Compound & Case & Theory & Remark & Adsorbate-modified work function [eV] \\
\hline
bare Ru(0001) surface & intact adsorbed SiMe3(OEt), coverage = 0.99/nm2 & r2SCAN on r2SCAN+rVV10 geometries & at best metastable, as a reacted form is lower & 3.60 \\
p(2×1)-O/Mo(110) (0.5 ML, threefold hollow) & reacted Mo(CO)6 (split into C5MoO5 (on Mo and O) and CO (on Mo)), coverage = 0.89/nm2 & r2SCAN on r2SCAN+rVV10 geometries & other products may be lower & 5.19 \\